According to DFT (LDA), a (110) superlattice of rutile TiO2 and SiO2 (3 and 1 cation planes in turn, stress-free, space group Pmmm, the ideal rutile cell's axes a ≤ b) (remark: the same calculation in r2SCAN+rVV10 missed its lab check; functionals give different space groups; undoped rutile TiO2 comes out much too soft) has a soft-mode frequency (E ∥ a) of 43 cm⁻¹, a b-axis soft-mode frequency of 43 cm⁻¹, a frequency of the soft mode polarized along c of 57 cm⁻¹, a soft-mode fraction of the ionic dielectric constant along a of 0.43, a soft-mode dielectric strength normalised to the sum over all polar phonons (E ∥ b) of 0.43 and a fraction of the c-axis ionic permittivity due to the soft mode of 0.66.
According to rev-vdW-DF2 with HSE06 band edges, the point defect Si_Ge in alpha-quartz GeO₂ in P3₁21, #152 (atoms exchanged with reservoirs of the pure elements) (remark: not checked against measurements) has a defect formation energy E^f for a mid-gap Fermi level of -3.56 eV and a thermodynamically stable charge state at EF = E_VBM + Eg/2 of 0.00 e.
According to optB88-vdW//rev-vdW-DF2, the surface step CH₂CHCH₂O* + O* → CHCHCH₂O* + OH* on the (0001) face of cobalt (remark: the same calculation in rev-vdW-DF2 missed its lab check) has an activation energy relative to the separately adsorbed reactants of 1.27 eV.
According to ωB97M-V//r²SCAN+rVV10, the reaction Y* + 3 F* + Al(CH3)3(g) → Y vacancy + YF2(CH3)(g) + AlF(CH3)2(g) at a top Y atom (originally bonded to 3 O and 3 F) on fluorinated bixbyite Y2O3(111), with 3.1 F per nm² (1.94 nm² cell) (remark: r2SCAN+rVV10 missed its lab check on which materials etch) has an overall ΔE per removed atom of 9.59 eV.
According to rev-vdW-DF2, HCHO adsorbed on Ir(111) (remark: some starts fell apart, so it may be short-lived) has a ΔZPE_ads of 0.1 eV, a net Bader charge of the adsorbate of -0.45 e, an adsorption-induced work function change at a coverage of one adsorbate per 1.03 nm² of -0.28 eV and a top harmonic vibrational frequency of the adsorbed species of 3008 cm⁻¹.
According to ωB97M-V//ωB97X-D3(BJ), gaseous SnCl3(OtBu) (name: (tert-butoxo)trichlorotin) (remark: not checked against measurements; the ion is at best metastable) has an adiabatic ionisation energy of 9.49 eV.
At the a collision-limit estimate on r²SCAN-D4//PBE0-D3(BJ) level, the gas-phase reaction RhCp(CO)(PMe3) → RhCp(CO) + PMe3 (remark: not checked against measurements; the program warned about an electronic state; a ground state's spin is unsure) shows an upper-limit estimate of log10(k∞ / s⁻¹) at T = 200 °C of -9.7, an upper-limit estimate of log10(k∞ / s⁻¹) at T = 300 °C of -4.7 and an upper-limit estimate of log10(k∞ / s⁻¹) at T = 400 °C of -1.1.
At the DFT (r2SCAN) level, the (213) twin boundary in θ-CuAl2 (remark: not checked against measurements; may include another fault beside the boundary) shows a γGB of 0.355 J/m2 and an area-normalized excess volume of 0.09 Å.